With HSE06, we obtain for the Mg–H complex (Mg_Ga–Hᵢ) in zinc-blende GaP (charge -1, spin 1/2, about Cs symmetry, nucleus: H with 1 P at 1.55 Å and 1 Mg at 2.13 Å, part of the defect, 3.99 Å from the atom with the most spin) (remark: this charge is never the stable one) a ¹H principal hyperfine coupling constant (smallest in magnitude) of 394 MHz, a median-magnitude eigenvalue of A(¹H) of 395 MHz and a largest-magnitude principal value of the ¹H hyperfine tensor of 397 MHz.

With ωB97M-V//ωB97X-D3(BJ), we obtain for the product-side complex on the gas-phase silylation pathway from GaF₃ + Si₂Cl₆ to Ga(SiCl₃)F₂ + SiCl₃F (multiplicity = 1) (remark: not checked against measurements) a ΔH(298 K) relative to separated reactants of -136.5 kJ mol⁻¹.

With HSE06, we obtain for C_O-F complex near the a-Al₂O₃/a-InGaZnO₄ interface (d_int = 2.8 Å (in a-InGaZnO₄, from interface #1)) (remark: one site in one model; includes a wider rearrangement of the stack; an unsure charge correction; not checked against measurements) a reaction energy for defect passivation using F₂ molecules as source or sink of atoms, Fermi level at the middle of the amorphous InGaZnO₄ band gap (exothermic negative) of -2.22 eV and an energy of reaction for passivation from HF with 1/2 H₂ given off, Fermi energy at midgap of amorphous InGaZnO₄ (negative = exothermic) of 0.68 eV.

With optB86b-vdW on r2SCAN geometries, we obtain for a Pt substitutional on Ru (Pt_Ru) in Ru-Al compound Ru₂Al₃ [I4/mmm] (remark: not checked against measurements) a heat of solution of platinum (references: bulk Pt and bulk Ru) of -0.88 eV.

Calculations on a Mo substitutional on In (Mo_In) in bixbyite In₂O₃ (charge +1, spin 1, on the In site with 6 O at a mean 2.19 Å, about C2 symmetry, nucleus: In with 6 O at 2.17 to 2.27 Å, 3.38 Å from the atom with the most spin, mean of 2 alike) with DD-PBE0 on HSE06 geometries yield a NQCC of ¹¹⁵In of 177 MHz and a net unpaired spin inside the atomic Voronoi polyhedron of 0.009 electrons.

With PBEsol ΔSCF on r2SCAN geometries, we obtain for S on As's site next to interstitial H in zinc-blende GaAs [F-43m] (charge 0, atom: Ga with 1 H at 1.61 Å and 3 As at 2.42 Å, 1.6 Å from the defect) (remark: such values missed their lab check, which had only other elements; one k-point can split like atoms by about 0.3 eV) a Ga 2p XPS chemical shift relative to the defect-free host of -0.42 eV.

With PBEsol on r2SCAN geometries, we obtain for a Hf substitutional on Ta (Hf_Ta) in tantalum aluminum carbide (Ta₂AlC) [P6₃/mmc] (remark: not checked against measurements) a heat of solution of hafnium (references: bulk Hf and bulk Ta) of -0.43 eV.

With HSE06, we obtain for H_i defect in amorphous In-Si-Zn oxide, cation ratio In:Si:Zn = 3:1:2 (145-atom cell, configuration 2, Fermi energy at the conduction band edge, ½H₂ reference) (remark: a learned potential made the glass; the activation energy is too high, to judge by measurements on In-Ga-Zn oxides) an E_f + Em (lowest formation energy, long-range migration barrier), q = +1 of 0.38 eV.

With LDA, we obtain for a bilayer of BiTeCl (Cl-Bi-Te from the bottom) on BiTeCl (Te-Bi-Cl from the bottom) in AbC CbA stacking (stacking written from the bottom layer up, anion sites capitalized) (remark: not checked against measurements) a total energy relative to the AbC AcB stacking of 73.57 meV per unit cell and an interlayer distance between facing atomic planes of 3.462 Å.

Calculations on an isolated Nb adatom on Pd(111) with transition-state theory on PBEsol (remark: the same calculation in r2SCAN+rVV10 missed its lab check on barriers) yield a hop frequency per pathway in the easiest direction at 25 °C of 6.3e+10 s⁻¹ and a hop frequency per pathway in the easiest direction at 100 °C of 1.4e+11 s⁻¹.

Calculations on the band of the symmetric C-H stretch of CH2 bonded to C and three Ru (one mode per cell) at the reacting site after the step ZnEt* → Zn* + Et* (earlier: ZnEt2 dissociates at its bond to Et) on bare Ru(0001) (1.0 nm² cell) with rev-vdW-DF2 (remark: not checked against measurements; the product may have lower forms) yield an IR intensity per cell from the dynamic dipole normal to the surface of 1.2 km/mol.

Calculations on a Cu substitutional on Hf (Cu_Hf) in HfSiO₄ [I4₁/amd] (total magnetic moment 1 μB for q = -2 and 0 μB for q = -3) with HSE06 (remark: such values missed their lab check) yield a lattice relaxation energy in charge state -2, starting from the relaxed structure of charge state -3 of 1.02 eV, a Huang–Rhys factor S for relaxation in charge state -2 from the geometry of charge state -3 of 23, a ħΩ (charge -2, -2/-3 configuration coordinate) of 37 meV, a lattice relaxation energy in charge state -3, starting from the relaxed structure of charge state -2 of 0.99 eV, a Huang–Rhys factor S for relaxation in charge state -3 from the geometry of charge state -2 of 23 and a ħΩ (charge -3, -2/-3 configuration coordinate) of 35 meV.

With r²SCAN, we obtain for the Rh-F pair (Rh on Cu's site and F on Cu's site) in Cu [Fm-3m] (108-site supercell) a Rh–F interatomic distance (most energetically favourable geometry identified) of 4.02 Å.

Calculations on a Ga atom (bonded to 5 O; to 6 O without the defect; 2.21 Å from the defect) at an O vacancy holding one H (charge +1; as H on metal; the missing O was bonded to 1 In and 2 Ga; nearest metals Ga at 1.9 Å, Ga at 2.2 Å, In at 2.8 Å, In at 3.4 Å and In at 3.5 Å) in amorphous In-Ga-Zn oxide (In:Ga:Zn = 3:1:1) with r²SCAN (remark: not checked against measurements; a learned potential made the glass; without the cell's charged background, about 0.2 eV higher per unit of positive charge; with the core hole its sign may differ) yield an initial-state Ga 1s core-level shift (CLS) from the mean Ga binding energy in the defect-free film of 0.07 eV and an initial-state chemical shift of the Ga 1s XPS binding energy from the same atom's defect-free value of 0.39 eV.

With ωB97M-V//r2SCAN+rVV10, we obtain for the ligand transfer F* + WCl6 → Cl* + WFCl5, which hands Cl to a top Hf atom (originally bonded to 6 F) on HfF₄ (100) surface (1.52 nm² slab cell) (remark: not checked against measurements) an E_ads of the reactant prior to reaction (more negative = stronger binding) of -0.98 eV, a reaction energy at infinite separation of both reactants and products of -0.06 eV, an E(adsorbed products) − E(separated reactants) of -1.00 eV and a desorption energy of the volatile product of 0.94 eV.

With DD-RSH-CAM, we obtain for I on Se's site in Ge4SeS3 [P-1] (an ordered alloy) a nearest-neighbour I–Ge distance, charge state +1 of 2.81 Å, a displacement of I from the lattice site in charge state +1 of 0.05 Å, a nearest-neighbour I–Ge distance, charge state -1 of 2.75 Å and a displacement of I from the lattice site in charge state -1 of 0.09 Å.

With ωB97X-D3(BJ), we obtain for an intermediate of the gas-phase protolysis Ru(C2H5)Cp(CO)2 + CH3OH → Ru(CH3O)Cp(CO)2 + C2H6 (singlet, in which the incoming O or N is bound to a CO's carbon) an entropy minus the summed entropies of the isolated reactants, all at 1 bar and 298 K of -161.4 J/(mol K), a length of the additional Ru-H bond between the two reactants of 1.89 Å, a Mayer bond index of the additional Ru–H bond joining the two reactants of 0.16, a length of the additional C-O bond between the two reactants of 1.38 Å, a Mayer bond index of the additional C–O bond joining the two reactants of 0.91 and a sum of Hirshfeld charges on the atoms of the first reactant of 0.02 e.

Calculations on interstitially incorporated La in amorphous Ti₃₅Al₁₅N₅₀ (inserted into the largest voids, then relaxed, average over sites) with r²SCAN (remark: this method missed its lab check; a learned potential made the glass; single hops understate the barrier to diffusion) yield a smallest single-jump activation barrier of 2.17 eV.

With HSE06, we obtain for the Ge–S complex (Ge_Si–S_O) in α-quartz SiO₂ (charge -1, spin 1/2, about C1 symmetry, nucleus: O with 1 Si at 1.58 Å and 1 Ge at 1.82 Å, 1.82 Å from the atom with the most spin) (remark: a lower, rearranged state exists) an integrated p spin density inside the atomic PAW sphere of 0.008 electrons.

With PBEsol on HSE06 geometries, we obtain for a Si dangling bond (backed by two Si and one O) (charge 0; spin moment 1 μB; 0.5 Å into the Si from the interface; nearest its centre are Si at 0.0 Å, O at 1.7 Å and Si at 2.4 Å) in a stack of HfO₂-covered Si(001) (remark: atoms' shifts narrowly missed their lab check; one small model of the interface) an initial-state Si 2p XPS shift produced by the defect at a single atomic site 0.0 Å from its center of 0.17 eV, an initial-state O 1s XPS shift produced by the defect at a single atomic site 1.7 Å from its center of 0.07 eV, a defect-induced Si 2p XPS binding energy shift in the initial-state approximation, averaged over 2 atoms located 2.4 Å from the center of the defect of 0.07 eV, an initial-state Si 2p XPS shift produced by the defect at a single atomic site 3.1 Å from its center of 0.02 eV, an initial-state O 1s XPS shift produced by the defect at a single atomic site 3.4 Å from its center of 0.01 eV and an initial-state Si 2p XPS shift produced by the defect at a single atomic site 3.6 Å from its center of 0.04 eV.

Calculations on the wet-etch step in which aqueous HF₂⁻ breaks the Si-O bond of the SiO₂ cluster model SiF₃-OSiH₃ (plus 6 explicit H2O, etchant conc. 1 M, proceeding associatively) with ωB97M-V/C-PCM//B3LYP-D4 (remark: this method missed its lab check) yield a Gibbs free energy barrier at 25 °C (largest rise from the reactants or any preceding minimum) of 35.3 kJ mol⁻¹ and a per-bond log10 TST rate (rate in s⁻¹) for 1 M etchant at T = 25 °C of 6.6.

With r²SCAN, we obtain for an O atom (bonded to 1 In, 1 Ga and 2 Zn; 3.41 Å from the defect) at interstitial H (charge +1; as a hydroxyl; nearest metals In at 2.6 Å, In at 2.7 Å, In at 2.8 Å, In at 2.9 Å and Ga at 3.1 Å) in amorphous oxide with a metal composition of In:Ga:Zn = 4:2:3 (remark: not checked against measurements; a learned potential made the glass; without the cell's charged background, about 0.2 eV higher per unit of positive charge; with the core hole its sign may differ) an initial-state O 1s core-level shift (CLS) from the mean O binding energy in the defect-free film of 0.15 eV and an initial-state chemical shift of the O 1s XPS binding energy from the same atom's defect-free value of 0.09 eV.

With r2SCAN+rVV10, we obtain for the reaction NH2* + H2O2 → OOH* + NH3 (surface group's replacement) on β-Si3N4(0001) with 6.0 NH2 and 6.0 NH per nm² (1.50 nm² cell) (remark: not checked against measurements) an E(pre-reaction complex) − E(surface) − E(gas-phase reactant) of -0.72 eV, an energy of reaction ΔEr (reactants and products both separated) of -0.44 eV, a ΔE from infinitely separated reactants to infinitely separated products for the best of the sites tested of -0.76 eV, an energy change on going from infinitely separated reactants to surface-bound products, before any desorb of -0.76 eV and an E_des of the gas-phase product of 0.32 eV.

With rev-vdW-DF2, we obtain for the reaction Rh(hfac)(CO)2(g) + 7/8 O2(g) → Rh(s) + 5/4 CF4(g) + 23/4 CO(g) + HF(g) (hfac: hexafluoroacetylacetonate) (remark: this method missed its lab check, putting depositions too far uphill) a reaction energy (electronic) of 0.63 eV, a Gibbs free energy of reaction at 200 °C and 1 bar partial pressure of each gas of -4.30 eV, a Gibbs free energy of reaction at 300 °C and 1 bar partial pressure of each gas of -5.23 eV and a Gibbs free energy of reaction at 400 °C and 1 bar partial pressure of each gas of -6.15 eV.

With r2SCAN on HSE06 geometries, we obtain for W on Al's site in wurtzite AlN [P63mc] (charge 0, spin 3/2, about Cs symmetry, nucleus: Al with 4 N at 1.87 to 1.90 Å, 3.1 Å from the atom with the most spin, mean of 2 alike) (remark: the ground state is unsure) an e²qQ/h of ²⁷Al of 3.52 MHz and a net unpaired spin inside the atomic Voronoi polyhedron of 0.010 electrons.

With r2SCAN+rVV10, we obtain for ZrCl₄ on hydroxylated SrO-terminated tetragonal SrTiO₃(001) with 3.3 μ2-OH (Sr–OH–Sr) and 3.3 lattice OH per nm² (not dissociated, surface concentration 0.83E14 cm-2) (remark: the real surface's reconstruction is left out; the surface is metastable, as it has a lower form; a bond of the surface opens) an adsorption-induced deformation energy of the surface of 2.41 eV, a ΔE_def of the adsorbate of 2.34 eV, an interaction energy between the deformed adsorbate and the deformed surface of -8.86 eV, a nonlocal dispersion contribution to the adsorption energy of -0.57 eV, a ΔZPE_ads of 0.03 eV and a highest adsorbate harmonic frequency of 343 cm^-1.

Calculations on the reaction Mo(CH3NCH2)(N(CH3)2)* → Mo(N(CH3)2)* + CH3NCH2* on Mo/Si-terminated tetragonal MoSi2(110) with rev-vdW-DF2 (remark: the saddle has no imaginary mode on a rigid slab; a much lower path may exist) yield a Mo–N distance in the transition state, breaking bond of 3.06 Å, a transition-state net Bader charge of the adsorbate of -1.15 e and a zero-point energy correction to the forward activation energy of -0.03 eV.

Calculations on Si-substituted GaSb (F-43m, 1.56% Si occupancy on the Ga site, 2.7×10²⁰ cm⁻³) (ordered neutral dopants, r2SCAN+rVV10 lattice parameters of the pristine host, spin-orbit coupling neglected) with r²SCAN (remark: not checked against measurements) yield a calculated band gap Eg of the undoped host of 0.506 eV.

With ωB97M-V/C-PCM//B3LYP-D4, we obtain for HF-induced splitting of ZrF₃-OZr(OH)₃ (ZrO₂ model cluster) at its Zr–O bond under aqueous conditions (plus 3 explicit H2O, etchant conc. 1 M, route beginning with attachment of the incoming group to the metal) (remark: this method missed its lab check; the metal has fewer neighbors than in many solids, so may react far more easily than its film; the metal may hold too few waters; ωB97M-V's barriers on metals are below measured ones; forms with a further bridge, which can be much lower, were left out) a Gibbs free energy barrier at 25 °C (largest rise from the reactants or any preceding minimum) of 87.7 kJ mol⁻¹ and a per-bond log10 TST rate (rate in s⁻¹) for 1 M etchant at T = 25 °C of -2.6.

With rev-vdW-DF2, we obtain for adsorbed AlCl₃ on RhAl(110) (mixed Al/Rh termination, PF₃ precoverage 3.0 nm⁻²) (slab cell with a surface area of 1.01 nm²) (remark: this method missed its lab check on clean surfaces) an energy of adsorption (negative = exothermic) of -1.88 eV.

Calculations on one Ar atom in CaMgSi₂O₆ glass (lowest-energy site in one cell, centered 2.65 Å from the nearest atom of the pristine glass, shortest contact Ar–Ca 2.78 Å) with rev-vdW-DF2 on r2SCAN+rVV10 geometries (remark: not checked against measurements; a learned potential made the glass) yield a solution energy E_sol (gas-phase reference, negative = bound) of 0.78 eV.

With HSE06, we obtain for a C substitutional on As (C_As) in ordered AlSb₀.₇₅As₀.₂₅ [P-43m] (ordered alloy, chemical potentials referenced to the elemental phases) (remark: not checked against measurements) an E_form (EF at midgap) of 2.43 eV, a stable charge state q at midgap EF of -1 e, a defect formation energy ΔHD,q (q = 0, EF = EV) of 3.00 eV and a defect formation energy ΔHD,q (q = -1, EF = EV) of 3.14 eV.